Calculations on the initial uptake of RuO4 after the inhibitor 3-hexyne (100 Pa; a full layer wherever it stays) on bare Ru(0001) versus amorphous SiO2 with 4.1 OH per nm² (precursor at 10 Pa) with transition-state theory on rev-vdW-DF2//r²SCAN+rVV10 (no better than guessing on published processes) (remark: this method missed its lab check on sticking probabilities; first steps on ideal surfaces, not a film's selectivity; one patch of a glass that a learned potential made; the limits are for a further step that takes 1 s or no time; the slab has a lower form; this approach missed its lab check on selectivity; uptake on Ru(0001) is rough) yield a minimum log10 ratio of the uptake rate on Ru(0001) to that on SiO2 at 150 °C of 12.2, a minimum log10 ratio of the uptake rate on Ru(0001) to that on SiO2 at 250 °C of 10.6, a minimum log10 ratio of the uptake rate on Ru(0001) to that on SiO2 at 350 °C of 9.4, an upper bound on log10 of the uptake-rate ratio, Ru(0001) to SiO2, at 150 °C of 24.7, an upper bound on log10 of the uptake-rate ratio, Ru(0001) to SiO2, at 250 °C of 23.0 and an upper bound on log10 of the uptake-rate ratio, Ru(0001) to SiO2, at 350 °C of 21.7.